Simulation summary

Task: estimate the DFT (r2SCAN) result for Hf2ZrSi in Cmcm.
Answer: imaginary part of the interband dielectric function at 0.5 eV 38, imaginary part of the interband dielectric function at 0.75 eV 27, imaginary part of the interband dielectric function at 1 eV 28, imaginary part of the interband dielectric function at 1.25 eV 27, imaginary part of the interband dielectric function at 1.5 eV 27 and imaginary part of the interband dielectric function at 2 eV 21